DFT results

| Compound | System | Functional | Spin density summed over the first reactant's atoms |
|---|---|---|---|
| the transition state of the gas-phase silylation NiCl2 + Si2H6 → Ni(SiH3)Cl + SiH3Cl | triplet path | ωB97X-V | 1.67 |
| product complex (PC) for the silylation WBr5(g) + SiH4(g) → W(SiH3)Br4(g) + HBr(g) | doublet state | ωB97X-D3(BJ) | 1.00 |